Calculated properties

Compound  Space group  Theory  Remark  Highest phonon wavenumber at q = 0 (without LO–TO splitting) [cm⁻¹]
Sc2Y6CN  P4/mmm  SevenNet-0 (machine-learned potential)  without LO-TO splitting  439
Ga2Zn2S2Se3  P-3m1  rev-vdW-DF2  without LO-TO splitting  407
Ti4NO  I41md  PET-OMat-S (machine-learned potential)  without LO-TO splitting  601
Zr2MoHfSi4  Pmmm  PBEsol  without LO-TO splitting  377
GaCoPt  C2/m  PBEsol  without LO-TO splitting  237
C4O2Se4  P21/c  rVV10  without LO-TO splitting  1641
Sc4SiGeSe2  P2/m  MACE-MPA-0 (machine-learned potential)  without LO-TO splitting  321
TiWS3Se  R3m  GFN1-xTB (tight binding)  doubtful: it relaxed to a cell whose proportions differ from the given one's by over 8%; without LO-TO splitting  407